one-shot HSE06 on r²SCAN+rVV10 orbitals and geometries gives a free-standing Hf₀.₅Zr₀.₅O₂ slab (parent phase: polar orthorhombic Pca21, orientation: (011), cation layers: 8) (polar axis c, Hf and Zr in alternate planes, in-plane lattice relaxed, with areas as cut, with 1 × (OH⁻ added on the positive face and H⁺ added on the negative face) per 37 Å² cell) (remark: this method missed its lab check; sensitive to the arrangement of H; the k-mesh can miss a band edge) an ionization energy from the bulk VBM at the positive polar surface of 8.06 eV and a depth of the bulk valence band maximum below the vacuum level of the negative polar face of 7.06 eV.
HSE06 on r²SCAN+rVV10 geometries predicts that a free-standing HfO₂ slab (parent phase: polar orthorhombic Pca21, orientation: (001), cation layers: 6) (Ps along c, 1 × (F⁻ adsorbed on the + face, F replacing O on the − face) per cell of area 26 Å²) (remark: not checked against measurements; the k-mesh can miss a band edge) has an ionization potential E_vac − E_VBM at the positively polarized surface of 7.22 eV, an ionization energy (IE) at the face with negative polarization charge of 8.16 eV, an EA of the positively polarized surface of 2.08 eV, an electron affinity of the negative polar surface of 3.02 eV and a computed band-gap energy (counting any surface states) of 5.1 eV.
r²SCAN+rVV10 gives a free-standing ZrO₂ slab (parent phase: polar orthorhombic Pca21, orientation: (100), cation layers: 8) (P ∥ c, 2 H₂O(ads) per face, 26 Å² cell) (remark: the same calculation in HSE06 missed its lab check; sensitive to the arrangement of H; the k-mesh can miss a band edge) a bulk-referenced ionization potential (average of the two surfaces) of 6.30 eV.